- SnGe<sub>2</sub>SiSe<sub>8</sub> in P-4, No. 81, (100)-plane biaxial strain: +1%, cell clamped out of plane: r²SCAN theoretical band gap 2.06 eV
- C<sub>4</sub>H<sub>12</sub>F<sub>4</sub>O<sub>2</sub>Se<sub>2</sub>Sn<sub>2</sub> in P-1, No. 2, external pressure of 2 GPa: r²SCAN+D3(BJ) theoretical band gap 3.88 eV